Simulation summary

Q: What does GGA-PBEsol give for In2Ga2Te3S [Fmm2]?
A: The energy of formation is -0.32 eV/atom.